1. CeSH in P6_3/mmc, no. 194: DFT (PBEsol) electronic density of states near the Fermi level (within about 0.2 eV) 2.014 states/eV per atom, spin polarisation in the vicinity of the Fermi level 88.25 %, largest on-site spin moment 0.752 Bohr magnetons